Simulation summary

When the (0001) CrTbTeO6 surface (P-31c, trigonal) (outermost layer half a layer of Tb, subsurface 3 O) is calculated with r²SCAN+U, the Δz of surface Tb (positive away from the slab center) is -1.32 Å. When Ga and In on each other's sites in CuPt-ordered InGaSb2 (R3m) (charge: 0) is calculated with r²SCAN+rVV10, the energy cost of swapping two nearby atoms is -0.20 eV. We ran r²SCAN with HSE06 band edges on Ba on Cs's site in CsSbF6 (R-3) (in the growth that favours it most) and found that its ΔE_f(q = +1) with the Fermi energy at the VBM is -4.95 eV and its ΔE_f(q = -1) with the Fermi energy at the VBM is 8.04 eV. When a P vacancy in Sr5P8 (C2/m, monoclinic) (4i, frac. coords. 0.45 0 0.34, growth conditions minimizing the defect's E_form) is calculated with r²SCAN+rVV10 with HSE06 band edges, the ΔE_f(q = +3) with the Fermi energy at the VBM is 0.77 eV, the ΔE_f(q = +2) with the Fermi energy at the VBM is 0.32 eV, the ΔE_f(q = +1) with the Fermi energy at the VBM is 0.31 eV and the ΔE_f(q = -1) with the Fermi energy at the VBM is 3.88 eV. When N replacing O in Mg2Ge3O8 (C2/m, monoclinic) (4i Wyckoff site with reduced coordinates (0.1, 0, 0.37)) is calculated with r²SCAN with HSE06 band edges (remark: further charges may be stable), the ZPL energy for electron capture by the 0 charge state is 2.89 eV, the Franck–Condon relaxation energy on electron trapping by the 0 charge state is 1.24 eV, the mean phonon energy of the q → q − 1 electron-capture transition with q = 0 is 70 meV, the lower limit on the Huang–Rhys factor for electron capture by a center of charge 0 is 17.7, the classical electron capture barrier ΔE_b (initial charge 0) is 0.55 eV and the emission peak energy for radiative electron capture in charge state 0 is 1.65 eV. When the complex formed by Ga replacing Ge and N replacing O in tetragonal GeO2 is calculated with DFT-r2SCAN (remark: Ga_Ge–N_O(+3) has rearranged away from the named sites; the host may rearrange around N_O(+4)), the pairing energy (Ga_{Ge}⁻ + N_{O}⁴⁺ -> (Ga_{Ge}–N_{O})³⁺, isolated defects minus complex) is 2.82 eV. We ran DFT-HSE06 on the random-alloy phase of Ba2LaRu0.5Bi0.5O6 (P-1, triclinic) and found that its theoretical VBM–CBM gap is 2.75 eV. We ran r²SCAN with HSE06 band edges on Ti replacing Ta in TaMgLaSrO6 (Pc, monoclinic) and found that its emission linewidth at 300 K for electron capture by the 0 charge state is 0.65 eV. When the complex formed by B replacing Si and B replacing Si in 4H-SiC is calculated with DFT-r2SCAN, the (0/−) level relative to the valence band maximum is 0.58 eV and the (−/2−) level relative to the valence band maximum is 0.82 eV. We ran DFT-HSE06 on the (10-10) surface of La3MnAlS7 (P63) (ending in half a plane of Mn over S, from the bulk band edges) and found that its electron affinity (EA) is 2.38 eV. We ran r²SCAN+rVV10 on Ca3Sb2Te2S4 (R-3m, rhombohedral) and found that its monolayer EA is 3.53 eV, its layer height h from lowest to highest nucleus is 16.74 Å, its layer strain upon isolation from the bulk is 0.0 %, its interlayer spacing in the crystal is 20.00 Å and its min. interlayer contact length is 4.03 Å. When the (20-1) NiFe surface (C2/m, monoclinic) (outermost layer Fe, subsurface Ni) is calculated with DFT-r2SCAN, the γ_surf is 2.51 J/m². We ran DFT-r2SCAN on the (101) Zn3Ba2As2O2 surface (I4/mmm, tetragonal) (outermost layer half a layer of ZnO, subsurface As, from the bulk band edges) and found that its IP is 4.10 eV. When an isolated P impurity in orthorhombic PtSi (Pnma, orthorhombic) is calculated with DFT-r2SCAN (remark: it replaces Si; with a chemical potential of -0.44 eV for the replaced atom), the E_sol relative to the pure solute element is 0.68 eV. When the (001) InCd2CuS4 surface (I-42m, tetragonal) (outermost layer half a layer of Cd, subsurface 2 S) is calculated with DFT-r2SCAN, the azimuthally averaged tensile surface stress is 0.0 N/m. We ran DFT-r2SCAN on the (110) AlCs3Ge2O7 surface (C2/c, monoclinic) (outermost layer half a layer of Cs4O2, subsurface Ge) and found that its γ_surf is 0.37 J/m². We ran DFT-HSE06 on As replacing S in Ca2P2S6 (P21/c, monoclinic) (atomic position 4e: 0.27, 0.69, 0.95) (remark: further charges may be stable) and found that its (3+/+) level relative to the valence band maximum is 0.53 eV, its (3+/+) level's depth below the conduction band minimum is 3.70 eV, its (+/0) level relative to the valence band maximum is 1.59 eV, its (+/0) level's depth below the conduction band minimum is 2.63 eV, its (0/−) level relative to the valence band maximum is 1.83 eV and its (0/−) level's depth below the conduction band minimum is 2.40 eV. When the (103) surface of ThCr2Si2-type BaCo2As2 (I4/mmm) (ending in Co over As) is calculated with DFT-r2SCAN, the azimuthally averaged tensile surface stress is -0.4 N/m. When a N vacancy in SrS2C2N2 (C2/c, monoclinic) (reservoirs: phases into which the host would decompose) is calculated with r²SCAN with HSE06 band edges (remark: further charges may be stable), the ΔE_f(q = +1) with the Fermi energy at the VBM is 1.40 eV, the ΔE_f(q = 0) with the Fermi energy at the VBM is 3.54 eV, the ΔE_f(q = -1) with the Fermi energy at the VBM is 7.05 eV, the ΔE_f(q = -2) with the Fermi energy at the VBM is 10.53 eV and the ΔE_f(q = -3) with the Fermi energy at the VBM is 15.24 eV. We ran DFT-r2SCAN on the (102) surface of Y2RuZn (P4/mmm) (ending in Y over RuZn) and found that its γ_surf is 1.26 J/m². We ran RPA+ on r²SCAN's orbitals on interstitial La (La_{i}) diffusion in wurtzite AlN (3+ charge state) (remark: In r2SCAN a form with the displaced host atom further from the guest, or the host further rearranged, lies up to 1.0 eV below the lowest compact form; this method missed its lab check) and found that its energy barrier for diffusion within the (0 0 1) plane is 1.75 eV. When the (001) InBiS3 surface (P21/m, monoclinic) (outermost layer S, subsurface Bi, from the bulk band edges) is calculated with DFT-HSE06, the IP is 6.48 eV. We ran r²SCAN+rVV10 on the (100) surface of C28H28CdCl2N8 (P-1) (ending in half a plane of H over CH, CH (out of C2H3Cl), C (out of 3 C), H, C, CH, 2 C (out of 3 C), CH2Cl (out of C2H3Cl), H, H, H, C2N2, half a plane of H and H) and found that its theoretical surface band gap is 4.05 eV. We ran DFT-r2SCAN on the (110) A15 Mo3Si surface (outermost layer Mo, subsurface Mo and Mo) and found that its E_vac − E_F is 3.84 eV.